Ru-on-Ru(10$\bar{1}$5) thermal ALD with the Ru(dmpd)2 half-cycle followed by the NH$_3$ half-cycle, doses: 10 Pa for 2 s then 100 Pa for 10 s, with 5 s purges, dmpd: 2,4-dimethylpentadienyl / a mean-field microkinetic model on r2SCAN+rVV10//rev-vdW-DF2 (worse than guessing on published processes) (remark: this model missed its lab check; every site acts as a step edge in the model; the precursor already loosens a ligand as it lands; the model has no sink for the precursor's carbon, so any that stays limits growth; no growth of Ru, with solid C favoured; that may be false, as this functional puts deposition too far uphill; not yet steady) / net Ru growth per cycle (100 °C) 0.018 atoms/nm²